Computed values

| formula | system | method | remark | 8 eV total electron ionisation (EI) cross-section [Å²] | 10 eV total electron ionisation (EI) cross-section [Å²] | 12 eV total electron ionisation (EI) cross-section [Å²] | 15 eV total electron ionisation (EI) cross-section [Å²] | 20 eV total electron ionisation (EI) cross-section [Å²] | 30 eV total electron ionisation (EI) cross-section [Å²] |
|---|---|---|---|---|---|---|---|---|---|
| gaseous Ni(CO) | name: carbonylnickel | binary-encounter-Bethe (BEB) theory on Hartree-Fock orbitals with an ωB97M-V threshold | not checked against measurements; its ionization threshold is unsure; Hartree-Fock's electronic state may differ from DFT's | 0.0348 | 0.186 | 0.536 | 1.08 | 2.07 | 3.82 |
| gaseous GaMe | name: methylgallium | binary-encounter-Bethe (BEB) theory on Hartree-Fock orbitals with an ωB97M-V threshold | not checked against measurements | 0.0184 | 0.581 | 1.09 | 1.88 | 3.47 | 5.31 |
| gaseous PbCl | name: lead monochloride | binary-encounter-Bethe (BEB) theory on Hartree-Fock orbitals with an ωB97M-V threshold | not checked against measurements; too low, as an outer core shell is left out | 0.117 | 0.602 | 1.16 | 2.64 | 4.62 | 6.79 |
| gaseous RhCp(PMe3) | name: (cyclopentadienyl)(trimethylphosphine)rhodium | binary-encounter-Bethe (BEB) theory on Hartree-Fock orbitals with an ωB97M-V threshold | not checked against measurements; Hartree-Fock's electronic state may differ from DFT's; a ground state's spin is unsure | 0.553 | 1.63 | 3.10 | 5.83 | 11.9 | 20.7 |
| gaseous Fe(C2Me2)(CO)3 | name: (2-butyne)tricarbonyliron | binary-encounter-Bethe (BEB) theory on Hartree-Fock orbitals with an ωB97M-V threshold | not checked against measurements; its ionization threshold is unsure; Hartree-Fock's electronic state may differ from DFT's | 0.00328 | 0.333 | 1.06 | 2.20 | 5.40 | 11.6 |
| gaseous Ir(C5Me5)(C2H4) | name: (ethylene)(pentamethylcyclopentadienyl)iridium | binary-encounter-Bethe (BEB) theory on Hartree-Fock orbitals with an ωB97M-V threshold | not checked against measurements; Hartree-Fock's electronic state may differ from DFT's | 0.469 | 1.38 | 3.09 | 6.18 | 13.6 | 24.6 |
| gaseous Fe(PF3) | name: (trifluorophosphine)iron | binary-encounter-Bethe (BEB) theory on Hartree-Fock orbitals with an ωB97M-V threshold | not checked against measurements; Hartree-Fock's electronic state may differ from DFT's; a ground state's spin is unsure | 0.329 | 1.02 | 1.60 | 2.32 | 3.41 | 5.76 |
| gaseous Ir(C5Me5)(CO)2 | name: dicarbonyl(pentamethylcyclopentadienyl)iridium | binary-encounter-Bethe (BEB) theory on Hartree-Fock orbitals with an ωB97M-V threshold | not checked against measurements; Hartree-Fock's electronic state may differ from DFT's | 0.315 | 0.972 | 2.17 | 4.47 | 10.8 | 21.3 |
| gaseous Si(vinyl) | name: vinylsilicon | binary-encounter-Bethe (BEB) theory on Hartree-Fock orbitals with an ωB97M-V threshold | not checked against measurements | 0.307 | 0.806 | 1.61 | 2.89 | 4.83 | 7.31 |
| gaseous Zn(OH)(Me-amd) | name: (N,N'-dimethylacetamidinato)(hydroxo)zinc | binary-encounter-Bethe (BEB) theory on Hartree-Fock orbitals with an ωB97M-V threshold | not checked against measurements | 0.0282 | 0.409 | 0.838 | 2.16 | 5.50 | 11.0 |
| gaseous Fe(CO)3 | name: tricarbonyliron | binary-encounter-Bethe (BEB) theory on Hartree-Fock orbitals with an ωB97M-V threshold | not checked against measurements; Hartree-Fock's electronic state may differ from DFT's | 0.0829 | 0.477 | 0.837 | 1.35 | 2.64 | 5.74 |
| gaseous Mo(NtBu)2(NH2) | name: amidobis(tert-butylimido)molybdenum | binary-encounter-Bethe (BEB) theory on Hartree-Fock orbitals with an ωB97M-V threshold | not checked against measurements; Hartree-Fock's electronic state may differ from DFT's | 0.113 | 0.457 | 1.32 | 3.82 | 10.6 | 20.7 |
| gaseous Cr(OH) | name: hydroxochromium | binary-encounter-Bethe (BEB) theory on Hartree-Fock orbitals with an ωB97M-V threshold | not checked against measurements; Hartree-Fock's electronic state may differ from DFT's | 0.0787 | 0.472 | 0.826 | 1.54 | 2.70 | 4.16 |
| gaseous ZrCl2I | name: dichloroiodozirconium | binary-encounter-Bethe (BEB) theory on Hartree-Fock orbitals with an ωB97M-V threshold | not checked against measurements; Hartree-Fock's electronic state may differ from DFT's | 0.00926 | 0.245 | 0.887 | 3.13 | 7.16 | 11.7 |
| gaseous RuEt | name: ethylruthenium | binary-encounter-Bethe (BEB) theory on Hartree-Fock orbitals with an ωB97M-V threshold | not checked against measurements; Hartree-Fock's electronic state may differ from DFT's; a species has a lower, rearranged form | 0.123 | 0.592 | 1.38 | 2.95 | 5.68 | 9.16 |
| gaseous Ta(OH)2 | name: dihydroxotantalum | binary-encounter-Bethe (BEB) theory on Hartree-Fock orbitals with an ωB97M-V threshold | not checked against measurements; Hartree-Fock's electronic state may differ from DFT's; a ground state's spin is unsure | 0.129 | 0.886 | 1.61 | 2.64 | 4.45 | 6.81 |
| gaseous SiMe(NEt2) | name: (diethylamido)(methyl)silicon | binary-encounter-Bethe (BEB) theory on Hartree-Fock orbitals with an ωB97M-V threshold | not checked against measurements | 0.0324 | 0.701 | 1.53 | 3.12 | 7.31 | 13.4 |
| gaseous Al(NMe2)2 | name: bis(dimethylamido)aluminium | binary-encounter-Bethe (BEB) theory on Hartree-Fock orbitals with an ωB97M-V threshold | not checked against measurements | 0.195 | 0.786 | 1.70 | 3.33 | 7.23 | 13.0 |
| gaseous In(C5Me5)Me | name: methyl(pentamethylcyclopentadienyl)indium | binary-encounter-Bethe (BEB) theory on Hartree-Fock orbitals with an ωB97M-V threshold | not checked against measurements | 0.597 | 2.00 | 3.45 | 5.98 | 12.6 | 22.1 |
| gaseous As(NMe2) | name: (dimethylamido)arsenic | binary-encounter-Bethe (BEB) theory on Hartree-Fock orbitals with an ωB97M-V threshold | not checked against measurements; a ground state's spin is unsure | 0.164 | 0.628 | 1.34 | 2.58 | 5.02 | 8.56 |
| gaseous Ir(MeCp)(C2H4) | name: (ethylene)(methylcyclopentadienyl)iridium | binary-encounter-Bethe (BEB) theory on Hartree-Fock orbitals with an ωB97M-V threshold | not checked against measurements; Hartree-Fock's electronic state may differ from DFT's | 0.277 | 0.969 | 2.42 | 5.01 | 10.2 | 17.7 |
| gaseous TiBr | name: titanium monobromide | binary-encounter-Bethe (BEB) theory on Hartree-Fock orbitals with an ωB97M-V threshold | not checked against measurements; Hartree-Fock's electronic state may differ from DFT's | 0.302 | 0.839 | 1.76 | 3.47 | 5.54 | 7.59 |
| gaseous Al(iBu) | name: isobutylaluminium | binary-encounter-Bethe (BEB) theory on Hartree-Fock orbitals with an ωB97M-V threshold | not checked against measurements | 0.297 | 1.17 | 1.89 | 3.54 | 6.81 | 11.2 |
| gaseous Ta(NtBu)(NH2)2 | name: diamido(tert-butylimido)tantalum | binary-encounter-Bethe (BEB) theory on Hartree-Fock orbitals with an ωB97M-V threshold | not checked against measurements; Hartree-Fock's electronic state may differ from DFT's | 0.212 | 0.706 | 1.71 | 4.00 | 8.94 | 16.0 |
| gaseous InMe(OH2) | name: aqua(methyl)indium | binary-encounter-Bethe (BEB) theory on Hartree-Fock orbitals with an ωB97M-V threshold | not checked against measurements | 0.342 | 1.11 | 1.80 | 2.96 | 4.97 | 7.62 |
| gaseous InMe(iPr) | name: isopropyl(methyl)indium | binary-encounter-Bethe (BEB) theory on Hartree-Fock orbitals with an ωB97M-V threshold | not checked against measurements | 0.306 | 0.924 | 1.63 | 3.10 | 6.54 | 11.2 |
| gaseous ZrF | name: zirconium monofluoride | binary-encounter-Bethe (BEB) theory on Hartree-Fock orbitals with an ωB97M-V threshold | not checked against measurements; Hartree-Fock's electronic state may differ from DFT's; a ground state's spin is unsure | 0.590 | 1.64 | 2.58 | 3.59 | 4.71 | 5.92 |
| gaseous Ti(OtBu)2 | name: bis(tert-butoxo)titanium | binary-encounter-Bethe (BEB) theory on Hartree-Fock orbitals with an ωB97M-V threshold | not checked against measurements; Hartree-Fock's electronic state may differ from DFT's | 0.266 | 0.560 | 1.02 | 2.98 | 8.76 | 17.6 |
| gaseous Sb(vinyl) | name: vinylantimony | binary-encounter-Bethe (BEB) theory on Hartree-Fock orbitals with an ωB97M-V threshold | not checked against measurements | 0.0313 | 0.632 | 1.60 | 3.13 | 5.31 | 8.05 |
| gaseous Zn(SMe) | name: (methanethiolato)zinc | binary-encounter-Bethe (BEB) theory on Hartree-Fock orbitals with an ωB97M-V threshold | not checked against measurements | 0.0304 | 0.574 | 1.52 | 2.98 | 5.20 | 7.95 |
| gaseous Zr(MeCp)2(OMe) | name: methoxobis(methylcyclopentadienyl)zirconium | binary-encounter-Bethe (BEB) theory on Hartree-Fock orbitals with an ωB97M-V threshold | not checked against measurements; Hartree-Fock's electronic state may differ from DFT's | 0.676 | 2.00 | 3.90 | 7.06 | 14.2 | 25.0 |
| gaseous AlH2 | name: aluminium dihydride | binary-encounter-Bethe (BEB) theory on Hartree-Fock orbitals with an ωB97M-V threshold | not checked against measurements | 0.0552 | 0.512 | 0.953 | 1.82 | 3.14 | 4.42 |